Computed values

DD-PBE0+SOC gives changchengite (BiIrS) a calculated smallest valence-to-conduction band gap at the same k-point of 1.168 eV.
optB88-vdW gives CuHfZnZr [P4mm, #99] a formation enthalpy of -0.19 eV/atom.
r²SCAN predicts that Ge3Si11 [R3m, #160] (+0.8% uniaxial strain along [1-100]) has an average volume per atom of 20.7 A^3/atom.
GGA-PBEsol predicts that In3Ga2B2Bi7 [R3m] has a calculated energy band gap of 0.00 eV.
TM gives LaNaO4V [P4/nmm, #129] (remark: not the ground state) a net spin moment of 0.14 μB per atom.
PET-OMat-S+D3(BJ) (machine-learned potential) predicts that AlGaP2 [P-4m2] (1 + 1 superlattice) has a κl,avg (300 K) of 49.12 W/(m·K), a phonon thermal conductivity κph in the plane normal to c at 300 K of 52.26 W/(m·K), a κL along the c axis at 300 K of 42.85 W/(m·K) and a directionally averaged lattice thermal conductivity at 300 K without isotope scattering of 50.35 W/(m·K).
rSCAN gives SrCuGe3 [I4mm] a near-Fermi-level density of states (DOS, window half-width ≈ 0.2 eV) of 0.216 states/eV per atom.
r²SCAN gives CY2 electride [R-3m, #166] (-0.8% biaxial strain in the (0001) plane) a strain perpendicular to the (0001) plane of 0.303 %.